Simulation summary

compound, method, remark, diffusion barrier of interstitial N along [1-10] [eV], diffusion barrier of interstitial N along [33-2] [eV]
N diffusion along the Σ11 (113)[1-10] symmetric tilt grain boundary in fcc Rh, r2SCAN, this method missed its lab check, 0.93, 0.98